Calculated properties

At the HSE06-D3(BJ)//r²SCAN+rVV10 level, the reaction O-SiMe2(NMe2)* + O3 → O-SiMe(NMe2)(CH2-OOOH)* (oxidant's insertion; following O-H* + SiMe2(NMe2)2 → O-SiMe2(NMe2)* + HNMe2; the grafted Si is bonded to one O of the surface) on OH-terminated α-cristobalite SiO2(101), 4.9 single SiOH/nm² (1.63 nm² supercell) (remark: not checked against measurements; an electron probably moves on adsorption; one determinant describes ozone poorly; the surface has already gained unpaired spins) shows an energy barrier measured from the adsorbed state of 0.82 eV.